Simulation summary

GGA-PBEsol predicts that N substituting for S in Na3VO3S (space group R3c) (1 in 4) has a theoretical largest eigenvalue gap in the neighborhood of the Fermi level of 2.469 eV and a theoretical energy of the lowest unoccupied state relative to the highest occupied state of 0.000 eV.